1. a-HfO₂ slab with 6.7 surface OH per nm², reaction Mo(NMe2)4 → Mo(NMe2)3* + NMe2* (Mo(NMe2)4 = tetrakis(dimethylamido)molybdenum), 1.19 nm² supercell, gas pressure 10 Pa: transition-state theory on optB88-vdW//r2SCAN+rVV10 (remark: r2SCAN+rVV10 missed its lab check on sticking probabilities; a lower path may exist; a spin crossing wasn't calculated; a structure isn't fully relaxed; crowded by its periodic images; one patch of a glass that a learned potential made; other bonds change too; the path was followed in a higher electronic state; the product can fall back, so it assumes a further step that takes 1 s; with estimated vibrations) log10(r_net / s⁻¹) per site at 150 °C, competing reactions neglected -16.2, log10(r_net / s⁻¹) per site at 250 °C, competing reactions neglected -16.8, log10(r_net / s⁻¹) per site at 350 °C, competing reactions neglected -17.2, log10(r_net / s⁻¹) per site at 450 °C, competing reactions neglected -17.5